the reaction SiH(CH3)3* → Si(CH3)3* + H* on Ru(0001) precovered with 5.9 CH3 per nm², 1.02 nm² cell by optB88-vdW//rev-vdW-DF2 (remark: the same calculation in rev-vdW-DF2 missed its lab check on clean surfaces' barriers; any barrier to entering the layer is left out) → energy of the transition state relative to the gas-phase reactant -0.41 eV